DFT results

We ran r2SCAN+rVV10 on SbEt3 adsorbed on hydroxylated α-Al2O3(0001), with 15.3 bridging OH per nm² (not dissociated, surface concentration 0.73E14 cm-2) and found that its Bader net charge on the adsorbed molecule or its fragments is 0.04 e and its adsorption-induced change in vacuum level, ΔE_vac is -0.10 eV.
We ran rev-vdW-DF2 on Ru(10-15) with adsorbed CH3C(C)CHC(CH)CH3 and found that its net adsorbate charge (Bader partitioning of the electron density) is -1.13 e, its ΔΦ_ads at an area of 1.35 nm² per adsorbate is -0.74 eV and its highest harmonic vibrational frequency of the adsorbate is 3034 1/cm.
When Zn(C2H5)2 adsorbed on Mo(110) precovered with 3.6 C2H5 per nm² (1.12 nm² cell) is calculated with rev-vdW-DF2 (remark: the layer rearranges into a higher form than its reference, and a lower one may exist; an adsorbed state may be short-lived), the net adsorbate charge (Bader partitioning of the electron density) is -0.51 e, the work-function difference between the surface with and without the adsorbate is 0.25 eV and the highest harmonic vibrational frequency of the adsorbate is 2999 1/cm.
We ran rev-vdW-DF2 on Ir(CH3C(O)CC(CH3)O)(acac)2 adsorbed on Ir(111) precovered with 15.5 Si per nm² (1.61 nm² cell, acac: acetylacetonate) (remark: an adsorbed state may be short-lived) and found that its net adsorbate charge (Bader partitioning of the electron density) is -6.51 e, its work-function difference between the surface with and without the adsorbate is -1.58 eV and its highest harmonic vibrational frequency of the adsorbate is 3085 1/cm.
When H2Se/Rh(111), clean surface (not dissociated, surface concentration 1.01E14 cm-2) is calculated with r2SCAN+rVV10 (remark: at best metastable, as a reacted form is lower in r2SCAN+rVV10), the Bader net charge on the adsorbed molecule or its fragments is 0.23 e and the ΔΦ_ads is -0.70 eV.
We ran r2SCAN+rVV10 on Mo(CO)6 on β-Si3N4(0001) with surface coverages of 6.0 OH/nm² and 6.0 NH/nm² (not dissociated, surface concentration 0.67E14 cm-2) (remark: the surface is metastable, as it has a lower form) and found that its Bader net charge on the adsorbed molecule or its fragments is -0.01 e and its adsorption-induced change in vacuum level, ΔE_vac is -0.16 eV.
When clean p(2×2) Ge(100) with tilted (buckled) surface dimers and adsorbed N2H4 (not dissociated, surface concentration 0.78E14 cm-2) is calculated with r2SCAN+rVV10, the Bader net charge on the adsorbed molecule or its fragments is 0.14 e and the adsorption-induced change in vacuum level, ΔE_vac is -0.47 eV.
We ran rev-vdW-DF2 on Ti(NH3)Cl2 on N/Ti-terminated TiN(100) and found that its net adsorbate charge (Bader partitioning of the electron density) is -0.03 e, its ΔΦ_ads at an area of 1.07 nm² per adsorbate is -0.20 eV and its highest harmonic vibrational frequency of the adsorbate is 3461 1/cm.
We ran r2SCAN+rVV10 on MoO2Cl2/hydroxylated m-HfO2(001), bridging OH density 7.6 nm⁻² (not dissociated, surface concentration 0.95E14 cm-2) and found that its Bader net charge on the adsorbed molecule or its fragments is -0.25 e and its adsorption-induced change in vacuum level, ΔE_vac is 0.58 eV.
When Ir(cyclo[CH2CH2CHCHCH2CHCHCH])(EtCp) adsorbed on Al/Ir-terminated IrAl(110) is calculated with rev-vdW-DF2, the net adsorbate charge (Bader partitioning of the electron density) is -1.31 e, the ΔΦ_ads at an area of 1.79 nm² per adsorbate is -0.96 eV and the highest harmonic vibrational frequency of the adsorbate is 3120 1/cm.
We ran r2SCAN+rVV10 on C2H6 adsorbed on bare Cu(111) (coverage 1.14 per nm², intact) and found that its Bader net charge on the adsorbed molecule or its fragments is -0.03 e and its ΔΦ_ads is -0.31 eV.
When HfCl4 adsorbed on α-cristobalite SiO2(101) with 4.9 Cl per nm² (not dissociated, surface concentration 0.61E14 cm-2) is calculated with r2SCAN+rVV10, the Bader net charge on the adsorbed molecule or its fragments is -0.01 e and the adsorption-induced change in vacuum level, ΔE_vac is 0.24 eV.